According to PBEsol, Hf<sub>2</sub>Pd<sub>3</sub>Ag in P4mm has a C33 of 279.9 GPa, a C44 of 72.56 GPa, a Hill-averaged Poisson ratio of 0.327, a longitudinal sound velocity v<sub>l</sub> (polycrystalline) of 4.465 km s⁻¹, a transverse wave speed c<sub>T</sub> in a polycrystalline solid of 2.263 km s⁻¹ and a Θ<sub>D</sub> (elastic) of 294.6 K.

According to PBEsol, BeZnSeTe in R3m (+4.5% uniaxial strain parallel to [1-100]) (remark: doubtful) has a relative permittivity ε<sub>r</sub> (electronic contribution, averaged over directions) of 7.618 and a direction-averaged n(0) of 2.760.

According to PET-OMat-S (machine-learned potential), InGa2Al2N5 in R3m (remark: without LO-TO splitting) has a top zone-centre optical mode of 786 cm⁻¹.

At the PBEsol level, NbVBr6 in I4/mmm shows an E<sub>form</sub> of -0.8 eV atom⁻¹.

According to PBEsol, NbPt<sub>2</sub> in Immm (under +4.5% shear between [100] and [001]) has a softest optical mode frequency at q = 0 (negative if unstable) of 105.5 cm⁻¹.

According to r2SCAN, Cu2AlInSe4 in I-4 has an E<sub>form</sub> of -0.7 eV atom⁻¹.

According to r2SCAN, Heusler TiFe<sub>2</sub>Ga (remark: doubtful) has an E<sub>form</sub> of -0.2 eV atom⁻¹.

According to PET-OMat-S (machine-learned potential), Ru<sub>3</sub>Al<sub>5</sub> in P-6m2 has a bulk elastic modulus of 146 GPa.

According to PBEsol, SrSbO3 in R-3 has a m<sub>e</sub>* of 0.39 m₀.

At the PBEsol level, B2 YIr (remark: doubtful) shows an electronic DOS in a window of about ±0.2 eV centered on the Fermi energy of 0.244 states/eV per atom, an avg. Fermi velocity v<sub>F</sub> of 2.317 10⁵ m/s and an isotropically averaged Drude plasma energy of 3.293 eV.

At the PBEsol level, Ga<sub>4</sub>PAsSb<sub>2</sub> in R3m (at 3 GPa) shows a softest optical mode frequency at q = 0 (negative if unstable) of 36.39 cm⁻¹.

According to PET-OMat-S+D3(BJ) (machine-learned potential), C<sub>2</sub>H<sub>6</sub>Zn in P2<sub>1</sub>/c (remark: without LO-TO splitting) has a top zone-centre optical mode of 3061 cm⁻¹.

According to PET-OMat-S (machine-learned potential), Cr<sub>7</sub>Ge in Pm-3 ((001) biaxial strain, ε<sub>∥</sub> = +1%, ε<sub>⊥</sub> = 0) has a softest optical mode frequency at q = 0 (negative if unstable) of 145.8 cm⁻¹.

At the HSE06 level, B<sub>4</sub>PBiSb<sub>2</sub> in R3m shows a theoretical direct gap E<sub>g</sub>,dir of 0.928 eV and a direction-averaged hole mass m<sub>h</sub> (harmonic mean) of 0.209 m₀.

At the MN12-SX level, Cd<sub>2</sub>Zn<sub>4</sub>S<sub>2</sub>TeSe<sub>3</sub> in C2 (in the unit cell of Mg<sub>2</sub>Zn<sub>4</sub>S<sub>2</sub>TeSe<sub>3</sub>) shows a theoretical band gap E<sub>g</sub> of 1.9 eV.

According to r2SCAN+SOC, SrMg<sub>5</sub>P<sub>4</sub> in P-3m1 has a direction-averaged hole mass m<sub>h</sub> (harmonic mean) of 0.364 m₀.

According to r2SCAN, Hf<sub>2</sub>CAs in P6<sub>3</sub>/mmc has a 300 K lattice-scattering resistivity in the basal plane of 25.61 μΩ cm, a phonon-limited resistivity along the c axis at room temperature of 93.58 μΩ cm, an electron-phonon interaction constant lambda of 0.601 and an electronic mean free path ℓ at room temperature of 4.262 nm.

At the BEEF-vdW level, Cr<sub>2</sub>NiAu<sub>3</sub>Pd<sub>2</sub> in Fmmm shows an electronic DOS in a window of about ±0.4 eV centered on the Fermi energy of 0.938 states/eV per atom, a spin polarization near E<sub>F</sub> of 73.66 %, a largest atomic spin magnetic moment of 3.587 μB and an E<sub>mix</sub> (ref. CrAu<sub>2</sub>Pd and CrNi<sub>2</sub>Pd, both P4/mmm) of 46.99 meV atom⁻¹.

According to LDA, SrCuAsF in P4/nmm (under +2.25% shear between [100] and [001]) has a theoretical band gap E<sub>g</sub> of 0.0 eV.

According to r2SCAN, Al6Ge5 in R-3c has a softest optical mode frequency at q = 0 (negative if unstable) of 56.39 cm⁻¹.

At the mTASK level, VIrGe in F-43m shows a direction-averaged hole mass m<sub>h</sub> (harmonic mean) of 0.686 m₀.

At the HSE06 level, Sr<sub>2</sub>CaO<sub>2</sub>ClBr in I4mm shows a m<sub>e</sub>* of 0.34 m₀.

At the HSE06 level, HfZrRh4 in F-43m (remark: without LO-TO splitting) shows a top zone-centre optical mode of 314 cm⁻¹.

At the PBEsol+DMFT level, NbP<sub>2</sub> (niobium diphosphide) in C2/m (+2.4% uniaxial strain parallel to [010]) shows a max. long-lived d moment (PM state) of 0.000 μB, a largest instantaneous d-electron local moment of 1.697 μB and a quasiparticle mass enhancement 1/Z of 1.043.

At the PBEsol level, KNa<sub>2</sub>H<sub>2</sub>F in Amm2 shows a direction-averaged hole mass m<sub>h</sub> (harmonic mean) of 1.606 m₀, a VRH shear modulus G of 17.01 GPa, a Young's modulus E in the Hill approximation of 41.74 GPa, a maximum zone-centre vibrational frequency of the computational cell of 887.0 cm⁻¹, an E<sub>mix</sub> (ref. K<sub>3</sub>H<sub>2</sub>F and Na<sub>3</sub>H<sub>2</sub>F, both I4/mmm) of 37.09 meV atom⁻¹ and a Hill-averaged Poisson ratio of 0.227.

At the r2SCAN level, ordered VW<sub>0.5</sub>Mo<sub>0.5</sub> in Fm-3m (at 6 GPa) shows a lattice parameter a of 6.075 Å, a density of 11.31 g cm⁻³, a mean NN distance of 2.631 Å, a shortest W–neighbor distance in the first coordination shell of 2.631 Å, a maximum distance from W to its first-shell neighbors of 2.631 Å and a volume strain ε<sub>V</sub> of -2.283 %.

At the r2SCAN level, Ni<sub>2</sub>AuCd in P4/mmm (+1% uniaxial strain parallel to [100]) shows a lattice constant c of 3.398 Å, a density of 12.45 g cm⁻³, a mean NN distance of 2.655 Å, a shortest Ni–neighbor distance in the first coordination shell of 2.655 Å, a maximum distance from Ni to its first-shell neighbors of 2.894 Å and an average lateral strain of -0.443 %.

At the r2SCAN level, ilmenite-type magnesium metatitanate (-4.5% uniaxial strain parallel to [0001]) shows an elastic strain energy of 17.09 meV atom⁻¹ and a uniaxial stress (tension positive) of -11.53 GPa.

At the PBEsol level, NaAg<sub>3</sub>TiSe<sub>4</sub> in P-43m (remark: without LO-TO splitting) shows a top zone-centre optical mode of 308 cm⁻¹.

At the LDA level, PbTe<sub>2</sub> in I4/mcm (under +6.75% shear between [110] and [001]) (remark: without LO-TO splitting) shows a top zone-centre optical mode of 165 cm⁻¹.

According to PBEsol, B2AsP in P-4m2 (2 + 2 superlattice) (remark: doubtful) has an ε(0) of 10.

According to SevenNet-0 (machine-learned potential), Ba<sub>2</sub>SH<sub>2</sub> in P-3m1 has a softest optical mode frequency at q = 0 (negative if unstable) of 58.29 cm⁻¹.